We ran GW (G₀W₀@r2SCAN) on CuPN2 (I-42d) and found that its quasiparticle weight at valence top is 0.71 and its quasiparticle weight at conduction bottom is 0.80.
We ran r2SCAN meta-GGA on Li₄PbSnO₆ (C2) and found that its distance to the next valence band is 0.01 eV.
We ran r2SCAN+rVV10 on Bi3As (R3m) and found that its permittivity at 633 nm (ε1) is -6.0 and its permittivity at 633 nm (ε2) is 48.
We ran r2SCAN+rVV10 shifted to the HSE06 gap on Ba₃TaP₃O (Pnma) and found that its calculated onset above band gap is 0.23 eV, its onset of direct absorption at 10 per μm is 2.20 eV, its direct absorption at 589 nm is 4.2 per μm and its efficiency of an ideal solar cell 0.5 μm thick by direct absorption is 21.1 %.
When KNaPb₂As₂ (P3m1) is calculated with r2SCAN+rVV10, the quadrupole coupling size (Na) is 0.501 MHz and the highest NQR line (Na) is 0.251 MHz.
When Ti₂VO₅ (Cmcm) is calculated with r2SCAN+U, the formation energy is -3.02 eV/atom.
When Ti₂V₄Fe₃C₃ (C2/c) is calculated with r2SCAN meta-GGA, the formation energy is -0.43 eV/atom.
When MnCoGe (P4/nmm) is calculated with r2SCAN meta-GGA, the states at the Fermi level is 0.47 per eV per atom.